First-principles data

formula & symmetry & method & formation energy [eV per atom] \\
\hline
Zr$_6$PdTe$_2$ & No. 189 & GGA-PBEsol & -0.67 \\